Computed values

compound & case & theory & remark & base-10 logarithm of the per-site rate (s⁻¹, per free site) of barrier crossing from the gas at 1 Torr and 100 °C & base-10 logarithm of the per-site rate (s⁻¹, per free site) of barrier crossing from the gas at 1 Torr and 200 °C & base-10 logarithm of the per-site rate (s⁻¹, per free site) of barrier crossing from the gas at 1 Torr and 300 °C & base-10 logarithm of the per-site rate (s⁻¹, per free site) of barrier crossing from the gas at 1 Torr and 400 °C \\
\hline
α-cristobalite SiO2(101) with 4.9 single silanols per nm² & reaction O-Cu(dmap)* + H2 → O-CuH* + Hdmap (co-reactant's ligand exchange; following O-H* + Cu(dmap)2 → O-Cu(dmap)* + Hdmap; the grafted Cu is bonded to one O and one OH of the surface; dmap = 1-dimethylamino-2-propoxo), 1.63 nm² cell & transition-state theory on ωB97M-V//r2SCAN+rVV10 & r2SCAN+rVV10 missed its lab check on barriers; the products lie above the transition state; the reference surface relaxed to a lower form & -12.8 & -9.2 & -6.9 & -5.2 \\